Calculated properties

When O diffusion along the Σ13 (510)[001] symmetric tilt grain boundary in fcc Cu is calculated with RPBE (remark: the same calculation in r2SCAN missed its lab check), the relative energy of substitutional O, referenced to the most stable O state there is 0.16 eV and the ΔE(O_i) relative to the most stable O state there is 0.00 eV.

When oxygen diffusion along the Σ5 (310)[001] symmetric tilt grain boundary in fcc silver is calculated with DFT-PBEsol (remark: the same calculation in r2SCAN missed its lab check), the relative energy of substitutional O, referenced to the most stable O state there is 0.44 eV and the ΔE(O_i) relative to the most stable O state there is 0.00 eV.

We ran DFT (r2SCAN) on O diffusion along the coincidence interface of Cu(111) with C-terminated 3C-SiC(-1-1-1) (matched at 13:9 surface cells, rotated by 13.9°, SiC strained by -1.4% and -1.4%) (remark: this method missed its lab check; an idealized interface) and found that its relative energy of substitutional O, referenced to the most stable O state there is 0.00 eV and its ΔE(O_i) relative to the most stable O state there is 0.29 eV.

When O diffusion along the coincidence interface of Ir(111) with O-terminated α-quartz SiO2(0001) (13:4 coincidence cell, rotation angle 13.9°, SiO2 strained by -0.4% and -0.4%) is calculated with DFT (r2SCAN) (remark: this method missed its lab check; an idealized interface), the relative energy of substitutional O, referenced to the most stable O state there is 0.13 eV.

We ran DFT-PBEsol on O diffusion along the Σ3 (112)[1-10] symmetric tilt grain boundary in bcc Nb (remark: the same calculation in r2SCAN missed its lab check) and found that its relative energy of substitutional O, referenced to the most stable O state there is 2.08 eV and its ΔE(O_i) relative to the most stable O state there is 0.00 eV.